First-principles data

* FeNiP2Br2 (space group Pm), at 9 GPa: PBEsol volume 15 Å3/atom
* O8 Si3 Ti1 (space group P-4m2, #115): SevenNet-0 (machine-learned potential) volume 19 Å3/atom